Calculated properties

[MACE-MPA-0 (machine-learned potential)] Au6PdPt [P4/mmm, #123]: elastic stiffness constant C44 = 45.40 GPa
[PET-OMat-S (machine-learned potential)] AuCuI2 [R3m]: elastic stiffness constant C44 = 10.31 GPa, Poisson's ratio (Voigt–Reuss–Hill average) = 0.370, aggregate compressional wave velocity VP = 2.668 km/s, shear sound speed (polycrystalline) = 1.212 km/s, Debye characteristic temperature from elastic data = 129.2 K
[PET-OMat-S (machine-learned potential)] Al3Cu2Co [P4/mmm, #123]: elastic stiffness constant C44 = 97.39 GPa, Poisson's ratio (Voigt–Reuss–Hill average) = 0.331
[PET-MAD-S 1.6 (machine-learned potential)] Al3ScC3 [P63/mmc, #194]: elastic stiffness constant C44 = 146.5 GPa, Poisson's ratio (Voigt–Reuss–Hill average) = 0.162, aggregate compressional wave velocity VP = 10.01 km/s, shear sound speed (polycrystalline) = 6.357 km/s, Debye characteristic temperature from elastic data = 918.9 K
[MACE-MPA-0 (machine-learned potential)] ordered Sn0.2Si0.8C [I-4, #82]: elastic stiffness constant C44 = 179.8 GPa, Poisson's ratio (Voigt–Reuss–Hill average) = 0.213, HV (empirical estimate) = 20.23 GPa, aggregate compressional wave velocity VP = 9.364 km/s, shear sound speed (polycrystalline) = 5.651 km/s, Debye characteristic temperature from elastic data = 823.6 K
[PET-OMat-S (machine-learned potential)] hcp Pd [P63/mmc]: elastic stiffness constant C44 = 26.75 GPa
[EAM (force field)] Pd2Co2Fe3 [R3m, #160]: elastic stiffness constant C44 = 44.58 GPa, Poisson's ratio (Voigt–Reuss–Hill average) = 0.359, aggregate compressional wave velocity VP = 4.904 km/s, shear sound speed (polycrystalline) = 2.297 km/s, Debye characteristic temperature from elastic data = 331.4 K
[SevenNet-l3i5 (machine-learned potential)] PbRuBa2O6 [P4/mmm, #123]: elastic stiffness constant C44 = 56.83 GPa
[SevenNet-l3i5 (machine-learned potential)] Y2AsPS8 [I-4m2, #119]: elastic stiffness constant C44 = 14.40 GPa, Poisson's ratio (Voigt–Reuss–Hill average) = 0.338, aggregate compressional wave velocity VP = 4.208 km/s, shear sound speed (polycrystalline) = 2.080 km/s, Debye characteristic temperature from elastic data = 236.1 K
[MACE-MPA-0 (machine-learned potential)] Sc2Ga2AlN5 [R-3m]: elastic stiffness constant C44 = 99.09 GPa, Poisson's ratio (Voigt–Reuss–Hill average) = 0.276, aggregate compressional wave velocity VP = 8.284 km/s, shear sound speed (polycrystalline) = 4.609 km/s, Debye characteristic temperature from elastic data = 705.4 K
[SevenNet-l3i5 (machine-learned potential)] MgZnO2 [P3m1]: elastic stiffness constant C44 = 43.17 GPa
[CHGNet 0.3.0 (machine-learned potential)] AlFeLa2O6 [P4/mmm, #123]: elastic stiffness constant C44 = 79.93 GPa, Poisson's ratio (Voigt–Reuss–Hill average) = 0.295, aggregate compressional wave velocity VP = 6.418 km/s, shear sound speed (polycrystalline) = 3.459 km/s, Debye characteristic temperature from elastic data = 507.1 K
[SevenNet-l3i5 (machine-learned potential)] Bi2CuO6 [P42/mnm, #136]: elastic stiffness constant C44 = 16.64 GPa, Poisson's ratio (Voigt–Reuss–Hill average) = 0.384, aggregate compressional wave velocity VP = 4.513 km/s, shear sound speed (polycrystalline) = 1.955 km/s, Debye characteristic temperature from elastic data = 276.3 K
[DFT (PBEsol)] RuZrBa2O6 [Fm-3m, #225], using the Ba2TiRuO6 cell parameters: elastic stiffness constant C44 = 90.92 GPa, largest local spin magnetic moment μ_spin = 1.010 μ_B, Poisson's ratio (Voigt–Reuss–Hill average) = 0.293, aggregate compressional wave velocity VP = 7.343 km/s, shear sound speed (polycrystalline) = 3.974 km/s, Debye characteristic temperature from elastic data = 568.9 K
[DFT (PBEsol)] In3PAs2 [P3m1, #156] (remark: doubtful): elastic stiffness constant C44 = 23.59 GPa, Poisson's ratio (Voigt–Reuss–Hill average) = 0.312, HV (empirical estimate) = 3.820 GPa, aggregate compressional wave velocity VP = 4.169 km/s, shear sound speed (polycrystalline) = 2.178 km/s, Debye characteristic temperature from elastic data = 241.0 K
[PET-MAD-S 1.6 (machine-learned potential)] ordered Cd0.5Zn0.5Te [P-4m2, #115]: elastic stiffness constant C44 = 24.86 GPa, Poisson's ratio (Voigt–Reuss–Hill average) = 0.309, aggregate compressional wave velocity VP = 3.439 km/s, shear sound speed (polycrystalline) = 1.808 km/s, Debye characteristic temperature from elastic data = 190.2 K